{"formula": "SiH2I adsorbed on (111)-oriented, Ni/Si-terminated NiSi after prior adsorption of 8.6 CO per nm²", "case": "1.16 nm² cell", "xc": "optB88-vdW//rev-vdW-DF2", "remark": "the same calculation in rev-vdW-DF2 missed its lab check on clean surfaces; the surface itself rearranges; the layer rearranges into a higher form than its reference, and a lower one may exist", "formation energy (against SiH4(g), HI(g) and H2(g)) [eV]": -1.11, "change in adsorption energy from the clean surface (positive if weaker) [eV]": 0.78}
{"formula": "As vacancy near the interface of Al2O3 on As-terminated In0.5Ga0.5As(001)", "case": "3.8 Å into the In0.5Ga0.5As from interface 1, the upper As-terminated (001) face of In0.5Ga0.5As against Al2O3, at a site bonded to 2 Ga + 2 In, Fermi level at the VBM of In0.5Ga0.5As, against grey As", "xc": "r2SCAN", "remark": "one site in one model; includes a wider rearrangement of the stack; not checked against measurements", "formation energy (charge +1) [eV]": 2.35, "formation energy (charge 0) [eV]": 2.69}
{"formula": "substitutional carbon on the silicon site in the vicinity of the polar-face 4H-SiC/SiO2 interface", "case": "5.2 Å into the amorphous SiO2 from interface 2, the C face, (000-1), of 4H-SiC against SiO2, at a site bonded to 4 O, Fermi level at the VBM of 4H-SiC, against graphite and Si", "xc": "HISS", "remark": "one site in one model; not converged with the cell's size; not checked against measurements", "formation energy (charge -2) [eV]": 16.82}
{"formula": "interface-adjacent O vacancy for o-HfO2(100) on a-Al2O3", "case": "1.3 Å into the amorphous Al2O3 from interface 1, at a site bonded to 3 Al, Fermi level at the VBM of orthorhombic HfO2, against O2 molecules", "xc": "HISS", "remark": "one site in one model; includes a wider rearrangement of the stack; not converged with the cell's size; a lower structure may be missing; not checked against measurements", "formation energy (charge +2) [eV]": -2.32}
{"formula": "H_i near the SiO2/Si-strained Si0.5Ge0.5(001) interface", "case": "5.4 Å into the amorphous SiO2 from interface 1, bonded to 1 O at charge +1, bonded to 1 Si at charge -1, Fermi level at the VBM of Si0.5Ge0.5, against H2 molecules", "xc": "r2SCAN", "remark": "one site in one model; not checked against measurements", "formation energy (charge 0) [eV]": 2.25}
{"formula": "fluorine interstitial defect in amorphous In-Ga-Zn oxide of metal composition In:Ga:Zn = 1:4:1", "case": "at a site where it rests at charge -1 as a fluoride ion, with F bonded to Ga at 1.90 Å, In at 2.19 Å, Fermi level at the conduction band minimum, against ½F2", "xc": "HSE06 (relaxed in HSE06)", "remark": "a learned potential made the glass; not checked against measurements; one site in one model; includes a lasting rearrangement of the glass", "formation energy (charge -1) [eV]": -3.84}
{"formula": "NH2NH adsorbed on Rh(211) precovered with 1.7 hfac per nm²", "case": "1.78 nm² cell, hfac: hexafluoroacetylacetonate", "xc": "optB88-vdW//rev-vdW-DF2", "remark": "the same calculation in rev-vdW-DF2 missed its lab check on clean surfaces; the layer rearranges into a higher form than its reference, and a lower one may exist; the layer has a lower arrangement that the search missed; the search may have missed a lower arrangement of the layer", "formation energy (against NH3(g) and H2(g)) [eV]": 0.18}
{"formula": "H adatom on Mo(110) precovered with 12.5 CO per nm²", "case": "1.12 nm² cell", "xc": "RPBE//rev-vdW-DF2", "remark": "the same calculation in rev-vdW-DF2 missed its lab check on clean surfaces", "formation energy (against H2(g)) [eV]": -0.12, "change in adsorption energy from the clean surface (positive if weaker) [eV]": 0.46}